Computed values

splitting of CCCHCHCHCC* into co-products CHCHCC* and CHCC* on the (110) face of molybdenum
functional: harmonic transition-state theory on rev-vdW-DF2
remark: this method missed its lab check on barriers
log10 of the forward rate constant in s⁻¹ (200 °C): 2.0
log10 of the forward rate constant in s⁻¹ (300 °C): 4.0
log10 of the forward rate constant in s⁻¹ (400 °C): 5.3
log10 of the backward rate constant in s⁻¹ (300 °C, per site at unit coverages): 1.7

elementary step CHNH2* + * → CNH2* + H* on Ru(10-15)
functional: harmonic transition-state theory on r2SCAN+rVV10//rev-vdW-DF2
remark: the same calculation in rev-vdW-DF2 missed its lab check on barriers
log10 of the forward rate constant in s⁻¹ (200 °C): 12.1
log10 of the forward rate constant in s⁻¹ (300 °C): 12.3
log10 of the forward rate constant in s⁻¹ (400 °C): 12.4
log10 of the backward rate constant in s⁻¹ (300 °C, per site at unit coverages): 5.3

surface reaction SiI3N(C(CH3)(NCH3))(CH3)(ads) → SiI2N(C(CH3)(NCH3))(CH3)(ads) + I(ads) on NiSi2(111) with Si termination
functional: harmonic transition-state theory on rev-vdW-DF2
remark: this method missed its lab check on barriers; a lower, chelated state may have been missed
log10 of the forward rate constant in s⁻¹ (200 °C): 12.4
log10 of the forward rate constant in s⁻¹ (300 °C): 12.4
log10 of the forward rate constant in s⁻¹ (400 °C): 12.4

the reaction NH3* + O* → NH2* + OH* on W(110)
functional: harmonic transition-state theory on rev-vdW-DF2
remark: this method missed its lab check on barriers; a lower minimum lies just before the saddle
log10 of the forward rate constant in s⁻¹ (200 °C, per site at unit coverages): 2.6
log10 of the forward rate constant in s⁻¹ (300 °C, per site at unit coverages): 4.2
log10 of the forward rate constant in s⁻¹ (400 °C, per site at unit coverages): 5.4

reaction Rh(acac)(CO)2* → Rh(CO)2* + acac* on Rh(111) precovered with 5.1 H per nm², 1.57 nm² cell, acac: acetylacetonate
functional: harmonic transition-state theory on RPBE//rev-vdW-DF2
remark: DFT didn't follow the whole path; may be too fast, as any rise to the separated fragments isn't counted
log10 of the forward rate constant in s⁻¹ (200 °C): 2.0
log10 of the forward rate constant in s⁻¹ (300 °C): 4.0
log10 of the forward rate constant in s⁻¹ (400 °C): 5.4
log10 of the reaction probability per collision from the gas (300 °C, if the layer doesn't block it): -9.3

the reaction Ti(CH3CH(CH2)CH3)CpCl2* → Ti(CH3C(CH2)CH3)CpCl2* + H* on Al-terminated Al3Ti(110)
functional: harmonic transition-state theory on rev-vdW-DF2
remark: this method missed its lab check on barriers; the barrier may be too low, as DFT didn't follow the whole path
log10 of the forward rate constant in s⁻¹ (200 °C): 5.6
log10 of the forward rate constant in s⁻¹ (300 °C): 6.9
log10 of the forward rate constant in s⁻¹ (400 °C): 7.8
log10 of the backward rate constant in s⁻¹ (300 °C, per site at unit coverages): 10.1

loss of one I atom from adsorbed SiClI to the Ni/Si-terminated NiSi(111) surface, leaving SiCl* and I*
functional: harmonic transition-state theory on rev-vdW-DF2
remark: this method missed its lab check on barriers; the surface itself rearranges; a bond is so stretched that an adsorbate may be little more than its pieces; the saddle has no imaginary mode on a rigid slab; the barrier may be too low, as DFT didn't follow the whole path
log10 of the forward rate constant in s⁻¹ (200 °C): 11.8
log10 of the forward rate constant in s⁻¹ (300 °C): 11.9
log10 of the forward rate constant in s⁻¹ (400 °C): 11.9

surface reaction CH2CHO(ads) + O(ads) → CH2CO(ads) + OH(ads) on Ir(111)
functional: harmonic transition-state theory on r2SCAN+rVV10//rev-vdW-DF2
remark: the same calculation in rev-vdW-DF2 missed its lab check on barriers; a lower path, on which other bonds change too, may exist
log10 of the forward rate constant in s⁻¹ (200 °C, per site at unit coverages): -2.0
log10 of the forward rate constant in s⁻¹ (300 °C, per site at unit coverages): 0.6
log10 of the forward rate constant in s⁻¹ (400 °C, per site at unit coverages): 2.5
log10 of the backward rate constant in s⁻¹ (300 °C, per site at unit coverages): -0.5

the reaction CH2OH* → CHOH* + H* on Al/Sc-terminated Al3Sc(111)
functional: harmonic transition-state theory on optB88-vdW//rev-vdW-DF2
remark: the same calculation in rev-vdW-DF2 missed its lab check on barriers
log10 of the forward rate constant in s⁻¹ (200 °C): 1.3
log10 of the forward rate constant in s⁻¹ (300 °C): 3.3
log10 of the forward rate constant in s⁻¹ (400 °C): 4.7
log10 of the backward rate constant in s⁻¹ (300 °C, per site at unit coverages): 1.5

Ta(CH3)(NH)Cl2_ad + H_ad → Ta(NH)Cl2_ad + CH4_ad on TaN(10-11) (ε phase, N-terminated)
functional: harmonic transition-state theory on rev-vdW-DF2
remark: this method missed its lab check on barriers; the barrier may be far too high, as the path may not begin at the reactant's lowest pose
log10 of the forward rate constant in s⁻¹ (200 °C, per site at unit coverages): -2.7
log10 of the forward rate constant in s⁻¹ (300 °C, per site at unit coverages): 0.1
log10 of the forward rate constant in s⁻¹ (400 °C, per site at unit coverages): 2.0
log10 of the backward rate constant in s⁻¹ (300 °C, per site at unit coverages): 1.6

loss of one H atom from adsorbed CHOH to the Al/Rh-terminated RhAl(110) surface, leaving COH* and H*
functional: harmonic transition-state theory on optB88-vdW//rev-vdW-DF2
remark: the same calculation in rev-vdW-DF2 missed its lab check on barriers
log10 of the forward rate constant in s⁻¹ (200 °C): 5.9
log10 of the forward rate constant in s⁻¹ (300 °C): 7.1
log10 of the forward rate constant in s⁻¹ (400 °C): 8.0
log10 of the backward rate constant in s⁻¹ (300 °C, per site at unit coverages): 4.9

reaction cyclo[CCCHCHCHCH]* → CCHCHCHCHC* on Si-terminated C54-TiSi2(111)
functional: harmonic transition-state theory on optB88-vdW//rev-vdW-DF2
remark: the same calculation in rev-vdW-DF2 missed its lab check on barriers; the surface itself rearranges; a much lower path may exist
log10 of the forward rate constant in s⁻¹ (200 °C): -9.4
log10 of the forward rate constant in s⁻¹ (300 °C): -5.5
log10 of the forward rate constant in s⁻¹ (400 °C): -2.8
log10 of the backward rate constant in s⁻¹ (300 °C): 3.2